Calculated properties

Within rev-vdW-DF2, MoO2(CH3)I adsorbed on Mo(110) is found to have a longest C-H bond length in the adsorbate of 1.14 Å, an intramolecular Mo–H bond length of the adsorbed species of 2.09 Å, an intramolecular Mo–I bond length of the adsorbed species of 2.96 Å and a longest Mo-O bond length in the adsorbate of 2.15 Å.
Within rev-vdW-DF2, Ni(CH2CHCH)* on the Ni-terminated δ-Ni2Si(100) surface (axes b < a < c) is found to have a longest C-H bond length in the adsorbate of 1.14 Å and a length of the C–C bond in the adsorbed state of 1.43 Å.
C2H6/RhAl(110) with mixed Al/Rh termination was studied in rev-vdW-DF2, where its longest C-H bond length in the adsorbate equals 1.12 Å and its length of the C–C bond in the adsorbed state equals 1.52 Å.
Within rev-vdW-DF2, CH3CHOH adsorbed on CO-precovered Rh(111) with 9.9 CO per nm² (A = 1.01 nm²) (remark: includes a transfer of charge that depends on the cell, and is probably overstated) is found to have a longest C-H bond length in the adsorbate of 1.11 Å, a length of the C–C bond in the adsorbed state of 1.46 Å, an intramolecular C–O bond length of the adsorbed species of 1.26 Å and an intramolecular O–H bond length of the adsorbed species of 1.04 Å.